1. CaTlO₆Br [P312]: RS-DDH+SOC calculated Eg (direct) 3.309 eV
2. HgBiOTe [C2]: B1WC calculated Eg (direct) 1.705 eV
3. Sc2Ga3AlN6 [Cmmm]: DD-PBE0 calculated Eg (direct) 1.917 eV
4. ScAg₃As₂O₈ [C2/m], uniaxial strain ε = +3% along [010]: HSE calculated Eg (direct) 2.868 eV